Cd2SbI [P-6m2], at 0.5 GPa by r2SCAN → mean atomic volume 30 A^3/atom
Re2CuGa [P4/mmm, #123], keeping the Re2AgGa lattice by PBEsol → average DOS within approximately ±0.2 eV of the Fermi level 0.653 states/eV per atom, average vF 3.973 10⁵ m/s
Ti4AlInN2 [P-6m2, #187] by LDA → average DOS within approximately ±0.2 eV of the Fermi level 0.491 states/eV per atom
ScAg [P4/nmm, #129] by r2SCAN → ρ 6.228 g/cm^3, average nearest-neighbor distance 2.902 Å, cell length a 3.538 Å, unit-cell edge length c 6.511 Å, average distance from the Sc site to its 14 nearest neighbors 3.227 Å
SrCl2 [I4_1/amd, #141] by SevenNet-l3i5 (machine-learned potential) (remark: doubtful) → E − E(Pnnm) 11.18 meV/atom
Pb2MgS2Se [P-3m1, #164], +1% biaxial strain parallel to (0001) by PBEsol → lowest optical phonon frequency at Γ (imaginary shown as negative) 50.01 cm-1
B3 BeSe, under uniaxial strain of -2.4% in the [111] direction by PET-MAD-S 1.6+D3(BJ) (machine-learned potential) → mean atomic volume 17 A^3/atom
FeNiP2Br2 [Pm, #6], P = 6 GPa by PET-MAD-S 1.6 (machine-learned potential) → mean atomic volume 16 A^3/atom
RhGe [Pnma, #62], +2.4% [001]/[010] shear strain by PET-OMAD-S (machine-learned potential) → E(ε) − E(0) 1.724 meV/atom, τ 1.640 GPa
anatase HfO2 [I4_1/amd, #141] by PBEsol → calculated bandgap 4.3 eV [experimental value: HfO2 (phase not stated): band gap 5.65 eV (300 K)]
Ga3AlP2As2 [Pmm2] by PBEsol → mean atomic volume 22 A^3/atom
VBi2FeO6 [C2/c, #15] by PBE+U → maximum atom-resolved spin moment 3.720 Bohr magnetons
HgZn2S2Se [Imm2, #44] by Stillinger-Weber (force field) → mean atomic volume 23 A^3/atom
Pb3ZrTi2O9 [P4mm, #99], under uniaxial strain of +1% in the [110] direction by PBE → cell length a 3.944 Å, unit-cell edge length c 13.82 Å, ρ 7.359 g/cm^3, average nearest-neighbor distance 2.038 Å, minimum first-shell distance around O 1.743 Å, largest O–ligand distance in the first coordination shell 2.077 Å
ScInO3 [P6_3/mmc, #194] by PET-MAD-S 1.6 (machine-learned potential) → mean atomic volume 13 A^3/atom
YTaBr2Cl6 [P1], -0.5% uniaxial strain along [001] by PBE+D3(BJ) → mean atomic volume 29 A^3/atom